Calculated properties

DFT (r2SCAN) predicts that cubic HgIn2O4 (100) in No. 227 has a surface formation energy of 0.9 J m⁻².
DFT (r2SCAN) predicts that CuAl2-type Ta2Ni (332) (ISPIN = 1) has a surface formation energy of 2.9 J m⁻².
DFT (r2SCAN) gives rhombohedral Ti2TaMo2 (01-15) in No. 166 a surface formation energy of 2.5 J m⁻².
DFT (r2SCAN) gives AlTi3N2 MAX phase (20-21) a surface formation energy of 1.9 J m⁻².
DFT (r2SCAN) predicts that the (013) surface of Co2AlO4 in Imma (remark: may be polar) has a surface formation energy of 1.8 J m⁻².
DFT (r2SCAN) gives the (114) surface of Ga16Ge8SeS7 in I-4 a surface formation energy of 0.7 J m⁻².
DFT (r2SCAN) predicts that cubic Nb4Al2C (111) in No. 227 has a surface formation energy of 2.1 J m⁻².
r2SCAN+rVV10 predicts that the (011) surface of SrBi2 in P21/m has a surface formation energy of 0.6 J m⁻².
DFT (r2SCAN) gives cubic MnGa4 (411) in No. 229 a surface formation energy of 1.2 J m⁻².
DFT (r2SCAN) predicts that triclinic Fe7Co4Ga (12-1) in No. 2 has a surface formation energy of 2.4 J m⁻².
DFT (r2SCAN) gives monoclinic Sr3Zr4V(AsO4)8 (20-1) in No. 5 a surface formation energy of 0.7 J m⁻².
DFT (r2SCAN) predicts that the (210) surface of Sc2Ir5GaB2 in P4/mbm has a surface formation energy of 2.5 J m⁻².